Computed values

r2SCAN predicts that Co3Si(111) surface in Fm-3m has a work function of 4.9 eV.

PBEsol gives the (11-20) surface of Hf3TaWSi3N in P-31m a work function of 4.4 eV.

r2SCAN predicts that W5Si6(112) surface in I4/mmm has a work function of 4.7 eV.

r2SCAN predicts that AlGaNi(110) surface in F-43m (nonmagnetic calculation) has a work function of 4.6 eV.

r2SCAN predicts that the (011) surface of Ti3ZnO in Cmcm has a work function of 3.8 eV.

r2SCAN predicts that the (010) surface of Zr2Mo3C5 in Cmcm has a work function of 3.7 eV.

r2SCAN gives Nb9Ba4O16(001) surface in I4/mmm a work function of 1.1 eV.

r2SCAN predicts that ReSiB(110) surface in I4mm has a work function of 4.5 eV.